{"formula": "Cu3Nb2Ti2", "sg": "P3m1, trigonal", "xc": "r2SCAN", "formation energy [eV per atom]": 0.0}